First-principles data

formation of the AsH2⁺/CF3⁻ ion pair in electron collisions with free AsH2(CF3) molecules by PBE0-D3(BJ)//ωB97X-D3(BJ) (remark: not checked against measurements) => thermochemical onset at 0 K 10.59 eV
polar dissociation of an isolated SiH(NH2) molecule to Si(NH2)⁺ and H⁻ by electron impact by r2SCAN-D4//ωB97X-D3(BJ) (remark: not checked against measurements) => thermochemical onset at 0 K 9.40 eV
gas-phase dissociative electron attachment e⁻ + nPrSH → CH3CH2CH2S⁻ + H, parent molecule: 1-propanethiol by ωB97M-V//ωB97X-D3(BJ) (remark: not checked against measurements) => thermochemical onset at 0 K 1.76 eV
gas-phase dissociative ionization e⁻ + Al(OEt) → Al⁺ + OEt + 2 e⁻ by CCSD(T)//ωB97X-D3(BJ) (remark: not checked against measurements; a structure keeps a stray imaginary mode) => thermochemical onset at 0 K 11.04 eV
the gas-phase dissociative electron attachment e⁻ + RuO → Ru⁻ + O by ωB97M-V//ωB97X-D3(BJ) (remark: not checked against measurements; an atom's spin-orbit lowering may be too small) => thermochemical onset at 0 K 3.71 eV
gas-phase dissociative ionization e⁻ + GeMe3(SiH3) → GeMe2(SiH3)⁺ + CH3 + 2 e⁻ by ωB97M-V//ωB97X-D3(BJ) (remark: not checked against measurements) => thermochemical onset at 0 K 9.74 eV
gas-phase ion-pair formation e⁻ + HfCp2Cl → HfCp2⁺ + Cl⁻ + e⁻ by B2GP-PLYP-D3(BJ)//ωB97X-D3(BJ) (remark: not checked against measurements) => thermochemical onset at 0 K 7.28 eV
dissociative electron capture by gaseous ZnCl2(PH3) to form atomic chlorine and ZnCl(PH3)⁻ (a loose cluster of fragments) by CCSD(T)//ωB97X-D3(BJ) (remark: not checked against measurements) => thermochemical onset at 0 K 2.54 eV